{"compound": "MgO6Pb2W", "space_group": "R3", "method": "DFT (r2SCAN)", "density ρ [g/cc]": 9.33, "decomposition energy (negative if stable) [meV atom⁻¹]": 6, "cohesive energy [eV per atom]": 5.33, "experimental value": "MgO6Pb2W (C2221): density 9190 kg/m³, or 9.19 g/cm³"}
{"compound": "C11b MoSi2", "method": "DFT-PBEsol", "density ρ [g/cc]": 6.35, "density of states at the Fermi level [per eV per atom]": 0.08, "experimental value": "density 6.2 g/cm³ (tetragonal, 293 K)"}
{"compound": "Ba3BiFe2O9", "space_group": "Pnnm", "method": "r2SCAN+U", "density ρ [g/cc]": 6.87, "density of states at the Fermi level [per eV per atom]": 0.13}
{"compound": "PrB2C2", "space_group": "P4/mbm", "method": "DFT (r2SCAN)", "density ρ [g/cc]": 5.47, "decomposition energy (negative if stable) [meV atom⁻¹]": -102, "density of states at the Fermi level [per eV per atom]": 0.19}